DFT results

| Compound | Space group | Case | Theory | Remark | Result |
|---|---|---|---|---|---|
| tetragonal Sn3CuPd12 | P4/mmm | bismuth substitutional on tin (site 1 of 2), 1 out of 6 | PET-OMAD-S (machine-learned potential) | - | substitution energy 1.13 eV |
| Rh4Ni | I4/m | - | PBEsol+DMFT | - | largest lasting moment of a d shell in the paramagnet 0.242 μB; largest instantaneous moment of a d shell 1.310 μB; mass enhancement of the quasiparticles 1.402 |
| Cu2Al5 | R-3m | In substituting for Al (next to 12 Al), 1 in 35 | r²SCAN+rVV10 | - | substitution energy 0.91 eV |
| orthorhombic SnGe7Se7Te | Pmm2 | neutral selenium vacancy defect (site 3 of 5), 32-site supercell | r2SCAN meta-GGA | - | mean outward shift of the defect site's first shell of neighbours -0.079 Å; largest shift of a host atom 0.246 Å |
| triclinic Al2SrBa2As4 | P-1 | neutral aluminum vacancy defect, 36-site supercell | HSE06 hybrid DFT | doubtful | net spin moment of the cell 0.500 μB; largest spin moment on one atom 0.070 μB |
| hexagonal PdSrP | P-6m2 | (11-20) surface plane, 8.2 Å thick film | r2SCAN meta-GGA | - | surface energy 1.12 J/m² |
| YScIn2N4 | P21/m | (010) surface, 5.0 Å film | HISS | doubtful: it includes the strain energy of another functional's geometry | surface energy 2.25 J/m² |
| tetragonal Sn2Cu5Sc | P4/mmm | neutral copper vacancy defect (13-fold site), 32-atom supercell, elemental reference states | DFT-LDA | doubtful: it includes the strain energy of another functional's geometry | formation energy 0.08 eV |